First-principles data

1. two-layer SnS₂ slab with parallel orientation and AbC-AbC stacking order, bottom-up stacking notation, uppercase anions: r2SCAN+rVV10 interlayer distance between facing atomic planes 3.055 angstrom, ω_shear (rigid layers) 19.2 1/cm, out-of-plane rigid-layer mode frequency 31.5 1/cm
2. untwisted double-layer WS₂ with staggered AbA BcB stacking order, biaxial strain ε = +1%, site order: bottom to top, uppercase = anion: optB86b-vdW (remark: not checked against measurements; sensitive to the choice of valence shells) interlayer distance between facing atomic planes 3.056 angstrom
3. α-In₂Se₃-type Ga₂Se₃ bilayer with AbBcA BaCcB stacking and the fourfold-coordinated cations of both layers away from the interface, bottom-up stacking notation, uppercase anions: DFT-LDA (remark: not checked against measurements) interlayer distance between facing atomic planes 2.980 angstrom, out-of-plane potential difference (top minus bottom, in vacuum) 66.1 mV, ω_shear (rigid layers) 14.0 1/cm, out-of-plane rigid-layer mode frequency 23.4 1/cm, ⟨φ⟩_top − ⟨φ⟩_bottom (layer averages of the electrostatic potential at the atoms) 62.7 mV